Computed values

We ran r²SCAN on Ru₆Co₆CuNi₃ intermetallic [Fmm2] and found that its density of states N(E) averaged over approximately EF ± 0.4 eV is 0.915 states/eV per atom, its spin polarization near the Fermi level is 0.58 % and its maximum local spin moment is 2.044 μB.
We ran GGA-PBEsol on a 2D sheet of TaS₂ (tantalum sulfide) (-2.4% uniaxial strain in its plane, at right angles to a shortest lattice vector) and found that its calculated band gap Eg is 0.00 eV.
We ran HISS on DyRbSe2 [R-3m] and found that its net spin moment is 1.25 μB per atom.
When RbUO3Cl [P21/m] (+3% uniaxial strain along [100], other dimensions held) is calculated with r²SCAN, the lowest Γ-point phonon frequency excluding acoustic modes (imaginary reported as negative) is 36.73 cm-1, the direction-averaged optical dielectric constant is 3.249 and the long-wavelength refractive index n∞ averaged over polarisation directions is 1.803.
When Cs2MnBr4 [I4/mmm] is calculated with GGA-PBEsol (remark: not the ground state), the hole effective mass (harmonic mean over directions) is 0.480 m0, the VRH shear modulus G is 7.29 GPa, the Young's modulus E in the Hill approximation is 19.24 GPa, the elastic constant C11 is 33.68 GPa, the elastic constant C12 is 9.15 GPa and the elastic constant C13 is 10.44 GPa.
When Sm₄SbSe₃ [I4/mmm] (-3% biaxial strain in the (001) plane) is calculated with PET-OMat-S (machine-learned potential), the strain energy per atom is 30.82 meV/atom and the mean in-plane normal stress in the tension-positive convention is -6.574 GPa.
We ran HSE on Al₄NPAs₂ [P4̄m2] and found that its calculated band gap Eg is 1.44 eV.
We ran HSE06+D3 on PbIBr2 [C2/m] and found that its average electron effective mass is 0.89 m0.
When C₂H₇N₃O₂ [P1̄] is calculated with HSE06+D3, the longest center-to-vertex distance in the N coordination polyhedron is 1.446 Å.
We ran HSE on Fr₃YLu₂S₆ (francium yttrium lutetium sulfide) [C2/m] (at 1 GPa) and found that its calculated band gap Eg is 2.95 eV.
We ran HSE on RuAuCd₂In₂ intermetallic [P4/mmm] and found that its mean atomic volume is 22.5 Å³/atom.
We ran GGA-PBEsol on YFe₂Ge₂ (yttrium iron germanide) [I4/mmm] (remark: doubtful: it relaxed to a cell whose proportions differ from the given one's by over 8%) and found that its ΔEf is -0.53 eV/atom.
We ran r²SCAN on W₂Fe₆SiGe₃ [I4mm] and found that its density of states N(E) averaged over approximately EF ± 0.4 eV is 0.541 states/eV per atom.
When La₂YBiO₄Te₂ [Amm2] (-1% uniaxial strain along [010]) is calculated with r²SCAN, the unit-cell edge length a is 5.740 Å, the b lattice parameter is 5.669 Å, the unit-cell parameter c is 12.89 Å, the mass density is 7.087 g/cm³, the mean nearest-neighbour distance is 2.535 Å and the shortest O–X distance (X in the first shell) is 2.261 Å.
When VSn₄Te₁₀ (vanadium tin telluride) [P3̄m1] (-3% uniaxial strain along [11-20], other dimensions held) is calculated with HISS, the calculated band gap Eg is 0.00 eV.
When MnRhAsO [Pmmn] (spins up-up-down-down) is calculated with DFT-LDA (remark: doubtful), the relative total energy (ferromagnetic start = 0) is -41.29 meV per Mn atom.
When WTaS₄ (tungsten tantalum sulfide) [P6̄m2] is calculated with r2SCAN+D3(BJ), the elastic constant C33 is 58.48 GPa, the elastic constant C44 is 12.50 GPa and the νH is 0.247.
When Rh₅Cu₂ intermetallic [Immm] (on the lattice of Co5Cu2) is calculated with GGA-PBEsol, the density of states N(E) averaged over approximately EF ± 0.2 eV is 0.940 states/eV per atom.
We ran r²SCAN on FePdNi₄ intermetallic [C2/m] and found that its net spin moment is 1.03 μB per atom.
When Hf2V2SiGe [Cmmm] is calculated with MS1 (remark: doubtful: it includes the strain energy of another functional's geometry), the configurational energy (Cmcm ordering taken as zero) is -0.964 meV/atom.
We ran rev-vdW-DF2 on As₄Te₃S₃ [Cm] and found that its mean atomic volume is 25.0 Å³/atom.
We ran MACE-MPA-0 (machine-learned potential) on RbCdSbCl6 [P312] (-1.2% biaxial strain in the (0001) plane) and found that its strain energy per atom is 0.874 meV/atom and its mean in-plane normal stress in the tension-positive convention is -0.331 GPa.
When CrMnAs₂ (chromium manganese arsenide) [Pmn2₁] (-0.5% biaxial strain in the (100) plane) is calculated with HSEsol (remark: doubtful: it relaxed to a cell whose proportions differ from the given one's by over 8%), the calculated band gap Eg is 0.00 eV.
When gamma-SeO₂ [Pmc2₁] (-1% biaxial strain in the (001) plane) is calculated with HSE06+D3(BJ), the calculated band gap Eg is 5.16 eV.